Computed values

TiNi2P2 (space group P-3m1) | PBEsol | resistivity times mean free path, ρλ (along c) 6.849 10⁻¹⁶ Ω m² | Poisson's ratio (Hill average) 0.321 | longitudinal speed of sound in a polycrystal 6.828 km/s | transverse speed of sound in a polycrystal 3.507 km/s | elastic Debye temperature 497.4 K
La6InAgZn4 (space group I4/mmm) | HSE06 | volume 28 Å³/atom
SSb₂Se₂ (space group C2/m, no. 12) | LDA | highest zone-centre vibration of the computed cell 219.9 cm⁻¹
Ca₂Ga₃Mg (space group R-3m, no. 166) | PET-MAD-S 1.6 (machine-learned potential) | lowest optical phonon at the zone centre (negative if imaginary) 71.83 cm⁻¹